Simulation summary

Task: estimate the PBEsol result for rhombohedral Pb2Si4CGe5 in R3, rhombohedral.
Answer: volume per atom 20.6 Å³/atom

Q: What does PET-OMat-S (machine-learned potential) give for a neutral Si vacancy (V_Si) (6-fold site) in monoclinic scandium copper silicide (Sc2Cu2Si3) in P2_1/m, monoclinic (28-atom supercell, elemental reference states)?
A: The defect formation enthalpy ΔH_f is 1.97 eV.

Q: What does PBEsol give for a Rh dopant on a Co site (Rh_Co) (site 2 of 2) in tetragonal Co2NiCuAl4 intermetallic in P4mm, tetragonal (1 out of 8)?
A: The density of states within about 0.4 eV of the Fermi energy is 0.392 states/eV per atom and the spin polarization near E_F is 1.17 %.

Q: What does r2SCAN give for a Si dopant on a C site (Si_C) in trigonal V4Au2CN in P-3m1, trigonal (1 out of 4)?
A: The unit-cell edge length a is 2.986 Å, the unit cell dimension c is 13.15 Å, the average bond length at the dopant site (6 nearest neighbors) is 2.231 Å and the volume change per atom is 3.427 %.